Q: What does r²SCAN on r²SCAN+rVV10 geometries give for a Si atom (in a molecule with no bond to the surface; bonded to 3 H and N) of intact adsorbed SiH3(NiPr2) on clean Rh(111) surface (coverage 1.01 per nm²) (remark: at best metastable, as a reacted form is lower)?
A: The Q_Bader of Si (ground state) is 2.73 e.

Task: estimate the PBE0-D3(BJ)//ωB97X-D3(BJ) result for the reactant complex of the gas-phase protolysis MoOCl3F + HF → MoOCl2F2 + HCl (singlet) (remark: not checked against measurements).
Answer: enthalpy minus the summed enthalpies of the isolated reactants, all at 298 K -23.1 kJ/mol

Q: What does optB88-vdW//rev-vdW-DF2 give for the reaction HI* → H* + I* on Ru(0001) precovered with 1.9 (Cp) per nm² (1.59 nm² cell) (remark: the same calculation in rev-vdW-DF2 missed its lab check on clean surfaces' barriers; the clean surface's value is doubtful; the clean surface's cell may differ in width)?
A: The transition-state destabilization relative to the clean surface, both energies referenced to the gas (positive = less stable) is 0.30 eV.

Q: What does rev-vdW-DF2 give for the band of the O-H stretch of OH bonded to Mo (one mode per cell) at the reacting site after the step O-MoCl3(OH)* + H2O → O-MoCl2(OH)2* + HCl (earlier: MoCl5 binds at O-H and loses Cl as HCl, then H2O replaces the grafted group's Cl with OH, releasing HCl) on hydroxylated α-cristobalite SiO2(101) (single silanols, 4.9 OH/nm²) (1.6 nm² cell) (remark: not checked against measurements; the product may have lower forms)?
A: The out-of-plane IR intensity per cell is 1.1 km/mol.

Q: What does ωB97X-D3(BJ) give for gaseous SnH2(CO)⁻ (doublet, in loosely held pieces, anion of: carbonyldihydridotin)?
A: The q_Hirshfeld(Sn) is -0.54 e, the Hirshfeld charge per H atom is -0.19 e, the Sn Hirshfeld spin population is 0.94 and the Hirshfeld spin on each H is 0.02.

Task: estimate the rev-vdW-DF2 result for SiH4(a) → SiH3(a) + H(a) on Si-terminated Mo3Si(110) predosed to a coverage of 7.4 Br atoms/nm² (1.35 nm² cell).
Answer: length of the breaking Si-H bond in the transition state 2.20 Å, imaginary frequency of the transition state (magnitude, rigid slab) 521 1/cm, net Bader charge of the adsorbate at the transition state -0.28 e and ZPE correction to the forward barrier -0.05 eV

Task: estimate the BEEF-vdW on rev-vdW-DF2 geometries result for an ordered monolayer of the thiol C10H5F17S (R-SH → RS* + ½ H2, R = 1H,1H,2H,2H-perfluorodecyl) on bare Pd(111) surface (3.81 molecules per nm², 1 per cell) (remark: not checked against measurements; r2SCAN+rVV10's magnetism here may be an artefact).
Answer: per-molecule reaction energy ΔE_r (from the uncoated surface and gaseous reactant, ΔE_r < 0 favorable) -1.90 eV and substrate workfunction (WF) before SAM deposition 5.48 eV

Q: What does DFT-LDA give for non-polar orthorhombic HfO2 (space group Pbcn) co-doped with 6.25 cat.% Sc and 6.25 cat.% V (stress-free, one quasi-random Hf28Sc2V2O64 cell) (remark: not checked against measurements)?
A: The total energy relative to the ferroelectric orthorhombic phase (Pca21) is 80.4 meV per formula unit.